First-principles data

* RaGd2F8 [C2/m]: r²SCAN shifted to the HSE06 gap refractive index n (λ → ∞) 1.55, ε$_∞$ 2.41, n(589 nm) 1.56, long-wavelength refractive-index anisotropy 0.016, optical anisotropy Δn (589 nm) 0.016, Abbe no. 110
* Cs3Tm11Te18 [C2/m]: r²SCAN+rVV10 m$_h$* (∥ b) 0.43 m0, hole effective mass at 11° from [10$\bar{1}$] 0.58 m0, hole effective mass at 5° from [101] 2.4 m0